Simulation summary

Within r²SCAN, GaZn2Sr4Si5 (#187) is found to have a volume-normalised absorption cross-section of a small spherical particle in water over 400–700 nm of 13 μm²/μm³ and a volume-normalised absorption cross-section of a small spherical particle in water over 700–1350 nm of 8.9 μm²/μm³.
Rh2NiSc3 (#123) was studied in r²SCAN, where its EFG tensor eigenvalue Vzz for Ni equals 0.64 ×10²¹ V/m², its EFG asymmetry (Ni) equals 0.00, its size of the Ni NMR quadrupolar coupling CQ equals 2.51 MHz, its frequency of the uppermost Ni NQR line equals 1.26 MHz, its EFG tensor eigenvalue Vzz for Rh equals 1.79 ×10²¹ V/m² and its EFG asymmetry (Rh) equals 0.00.
Within r²SCAN+U, Ba2CoP2O8 (#14) is found to have a hole effective mass along a* of 41 mₑ.
Within r²SCAN shifted to the HSE06 gap, UCm6O12 (R-3) is found to have a calculated absorption onset relative to the band gap of 0.05 eV, an absorption threshold for vertical transitions at α = 10 μm⁻¹ of 4.02 eV, a direct absorption coefficient at 589 nm of 0.00 per μm and an ideal PCE at 0.5 μm absorber thickness (direct transitions only) of 4.8 %.